DFT results

[MACE-MPA-0 (machine-learned potential)] Zr5Ru6Al in C2/m, Ta substituting for Zr (site 3 of 3), 1 in 10: substitution energy = 0.37 eV
[r²SCAN] Ga7N3SbAs3 in R3, No. 146: average electron effective mass = 0.06 m_e
[vdW-DF3-opt2] In4AlAs3Sb2 in R3m, No. 160: DOS within ~0.4 eV of E_F = 0.064 states/eV per atom
[SG4] Sc5Ir4Ga in P4/mmm, No. 123, (110) surface, t_film = 9.1 Å (remark: doubtful: it includes the strain energy of another functional's geometry): surface formation energy = 1.83 J/m2